First-principles data

* Fm3̄m ZrO₂(110) on a Fm3̄m MgO(100) substrate, fit 2: r2SCAN+rVV10 with HSE06 band edges valence band offset ΔE_v (positive if lower in MgO) 0.442 eV, conduction band offset ΔE_c (positive if lower in MgO) -1.26 eV
* I4₁/a ZrGeO₄(001) on a P4₂/mnm SnO₂(100) substrate: r2SCAN+rVV10 with HSE06 band edges valence band offset ΔE_v (positive if lower in SnO₂) -0.166 eV, conduction band offset ΔE_c (positive if lower in SnO₂) 2.80 eV
* F4̄3m TiCoSb(100) on a P6₃/mmc CuAlO₂(101̄0) substrate: r2SCAN+rVV10 with HSE06 band edges valence band offset ΔE_v (positive if lower in CuAlO₂) 1.61 eV, conduction band offset ΔE_c (positive if lower in CuAlO₂) -0.488 eV
* I-42m Cu2ZnGeSe4(001) on F-43m GaAs(100): r2SCAN+rVV10 with HSE06 band edges valence band offset ΔE_v (positive if lower in GaAs) -0.820 eV, conduction band offset ΔE_c (positive if lower in GaAs) -1.33 eV
* I4/mmm SnF₄(001) on an I4/mmm Ca₄Bi₂O(001) substrate: r2SCAN+rVV10 with HSE06 band edges valence band offset ΔE_v (positive if lower in Ca₄Bi₂O) -5.71 eV, conduction band offset ΔE_c (positive if lower in Ca₄Bi₂O) -1.09 eV
* C2/c LiTa₃O₈(010) on a F4̄3m BeS(100) substrate: r2SCAN+rVV10 with HSE06 band edges valence band offset ΔE_v (positive if lower in BeS) -2.75 eV, conduction band offset ΔE_c (positive if lower in BeS) -1.93 eV
* R3̄c AlF₃(011̄2) on a Fm3̄m ZrO₂(110) substrate: r2SCAN+rVV10 with HSE06 band edges valence band offset ΔE_v (positive if lower in ZrO₂) -7.62 eV, conduction band offset ΔE_c (positive if lower in ZrO₂) -1.87 eV
* Fm3̄m LiBr(100) on a F4̄3m GaAs(100) substrate, fit 2: r2SCAN+rVV10 with HSE06 band edges valence band offset ΔE_v (positive if lower in GaAs) -2.70 eV, conduction band offset ΔE_c (positive if lower in GaAs) 2.12 eV
* P-3m1 La2O3(0001) on F-43m CdTe(100): r2SCAN+rVV10 with HSE06 band edges valence band offset ΔE_v (positive if lower in CdTe) -2.18 eV, conduction band offset ΔE_c (positive if lower in CdTe) 1.81 eV
* Cmc2₁ K₂Se₃(010) on a R3̄m NaHoS₂(101̄4) substrate: r2SCAN+rVV10 with HSE06 band edges (remark: 4f levels left out) valence band offset ΔE_v (positive if lower in NaHoS₂) 0.579 eV, conduction band offset ΔE_c (positive if lower in NaHoS₂) -1.05 eV
* P6̄c2 BaTiSi₃O₉(0001) on a P4₂/mnm TiO₂(110) substrate: r2SCAN+rVV10 with HSE06 band edges valence band offset ΔE_v (positive if lower in TiO₂) -0.150 eV, conduction band offset ΔE_c (positive if lower in TiO₂) 1.54 eV
* R-3c InF3(10-14) on R-3m MgCN2(11-20): r2SCAN+rVV10 with HSE06 band edges valence band offset ΔE_v (positive if lower in MgCN₂) -4.39 eV, conduction band offset ΔE_c (positive if lower in MgCN₂) -2.97 eV
* P63/mmc MoSe2(0001) on R3m GeTe(11-20): r2SCAN+rVV10 with HSE06 band edges valence band offset ΔE_v (positive if lower in GeTe) -0.572 eV, conduction band offset ΔE_c (positive if lower in GeTe) 0.124 eV
* Ia-3 Mg3P2(110) on F-43m BAs(110): r2SCAN+rVV10 with HSE06 band edges valence band offset ΔE_v (positive if lower in BAs) -1.43 eV, conduction band offset ΔE_c (positive if lower in BAs) -0.952 eV
* P3̄m1 Nd₂O₃(0001) on a P6₃/m Si₃N₄(0001) substrate: r2SCAN+rVV10 with HSE06 band edges (remark: 4f levels left out) valence band offset ΔE_v (positive if lower in Si₃N₄) -2.14 eV, conduction band offset ΔE_c (positive if lower in Si₃N₄) -2.66 eV
* P63/mmc Na3Sb(0001) on P63/mmc MoSe2(0001): r2SCAN+rVV10 with HSE06 band edges valence band offset ΔE_v (positive if lower in MoSe₂) 1.14 eV, conduction band offset ΔE_c (positive if lower in MoSe₂) 0.629 eV
* P4mm BaTiO₃(110) on a Cc Cu₂SiSe₃(010) substrate: r2SCAN+rVV10 with HSE06 band edges valence band offset ΔE_v (positive if lower in Cu₂SiSe₃) -2.83 eV, conduction band offset ΔE_c (positive if lower in Cu₂SiSe₃) -0.964 eV
* F4̄3m GaAs(110) on a Pnma SrZrO₃(001) substrate: r2SCAN+rVV10 with HSE06 band edges valence band offset ΔE_v (positive if lower in SrZrO₃) 3.69 eV, conduction band offset ΔE_c (positive if lower in SrZrO₃) -0.311 eV
* Fd3̄m Ge(110) on a F4̄3m ZnSe(110) substrate: r2SCAN+rVV10 with HSE06 band edges valence band offset ΔE_v (positive if lower in ZnSe) 1.55 eV, conduction band offset ΔE_c (positive if lower in ZnSe) -0.120 eV [measured: the interface of Ge with ZnSe: valence band offset 1.53 eV (Ge's edge is the higher, film, (110) face, Ge grown epitaxially on ZnSe), conduction band offset 0.51 eV (ZnSe's edge is the higher, average of several measurements, amorphous and crystalline Ge, photoemission)]
* Pnnm RuSb₂(010) on a P4̄m2 AlInP₂(100) [zincblende (110)] substrate, fit 3: r2SCAN+rVV10 with HSE06 band edges valence band offset ΔE_v (positive if lower in AlInP₂) 0.304 eV, conduction band offset ΔE_c (positive if lower in AlInP₂) -1.36 eV
* I4/mmm Ba₂HfS₄(110) on a P4₂/mnm GeO₂(110) substrate: r2SCAN+rVV10 with HSE06 band edges valence band offset ΔE_v (positive if lower in GeO₂) 1.72 eV, conduction band offset ΔE_c (positive if lower in GeO₂) -0.405 eV
* Immm CsO(011) on a P3₂21 SiO₂(101̄0) substrate: r2SCAN+rVV10 with HSE06 band edges valence band offset ΔE_v (positive if lower in SiO₂) 3.78 eV, conduction band offset ΔE_c (positive if lower in SiO₂) -0.857 eV
* P-4m2 CdZnTe2(100) [zincblende (110)] on P63mc BeO(10-10): r2SCAN+rVV10 with HSE06 band edges valence band offset ΔE_v (positive if lower in BeO) 3.49 eV, conduction band offset ΔE_c (positive if lower in BeO) -4.58 eV
* C2/m In₂Si₂O₇(110) on a Pm3̄m SrTiO₃(100) substrate: r2SCAN+rVV10 with HSE06 band edges valence band offset ΔE_v (positive if lower in SrTiO₃) -1.42 eV, conduction band offset ΔE_c (positive if lower in SrTiO₃) 0.0257 eV
* P4̄m2 Ga₂AsP(100) [zincblende (110)] on a Cmcm BaPdS₂(010) substrate, fit 2: r2SCAN+rVV10 with HSE06 band edges valence band offset ΔE_v (positive if lower in BaPdS₂) 0.943 eV, conduction band offset ΔE_c (positive if lower in BaPdS₂) 1.50 eV
* Pnma LaGaO₃(100) on a Cmce BaSiN₂(010) substrate: r2SCAN+rVV10 with HSE06 band edges valence band offset ΔE_v (positive if lower in BaSiN₂) -4.05 eV, conduction band offset ΔE_c (positive if lower in BaSiN₂) -2.69 eV
* P4/nmm SmSF(001) on a Fm3̄m Na₂S(111) substrate: r2SCAN+rVV10 with HSE06 band edges (remark: 4f levels left out) valence band offset ΔE_v (positive if lower in Na₂S) -1.50 eV, conduction band offset ΔE_c (positive if lower in Na₂S) -3.04 eV
* F-43m AlSb(110) on Cmce Ba5Sb4(201), fit 2: r2SCAN+rVV10 with HSE06 band edges valence band offset ΔE_v (positive if lower in Ba₅Sb₄) -0.657 eV, conduction band offset ΔE_c (positive if lower in Ba₅Sb₄) 0.183 eV
* Pbcn BiVO₄(010) on a Cmcm Ta₃N₅(110) substrate: r2SCAN+rVV10 with HSE06 band edges valence band offset ΔE_v (positive if lower in Ta₃N₅) -1.73 eV, conduction band offset ΔE_c (positive if lower in Ta₃N₅) -0.416 eV
* C2/m Ga₂O₃(100) on a Pnma Mg₂SiO₄(100) substrate: r2SCAN+rVV10 with HSE06 band edges valence band offset ΔE_v (positive if lower in Mg₂SiO₄) -0.121 eV, conduction band offset ΔE_c (positive if lower in Mg₂SiO₄) -2.73 eV
* I-42d MgGeAs2(100) on P63mc ZnO(10-10): r2SCAN+rVV10 with HSE06 band edges valence band offset ΔE_v (positive if lower in ZnO) 2.45 eV, conduction band offset ΔE_c (positive if lower in ZnO) 1.44 eV
* Pbam Ca2SnO4(010) on Fm-3m CaF2(111): r2SCAN+rVV10 with HSE06 band edges valence band offset ΔE_v (positive if lower in CaF₂) 2.60 eV, conduction band offset ΔE_c (positive if lower in CaF₂) -2.42 eV